First-principles data

Mn2F7 (space group #2) by r2SCAN+U+rVV10 → elastic stiffness C24 0.7 GPa, elastic stiffness C25 -1.9 GPa, elastic stiffness C26 -4.2 GPa, elastic stiffness C34 -1.4 GPa, elastic stiffness C35 0.3 GPa, elastic stiffness C36 1.6 GPa
La4Ni3Si (space group #25) by r²SCAN → elastic stiffness C11 81.1 GPa, elastic stiffness C12 43.7 GPa, elastic stiffness C13 62.1 GPa, elastic stiffness C22 96.4 GPa, elastic stiffness C23 42.7 GPa, elastic stiffness C33 82.0 GPa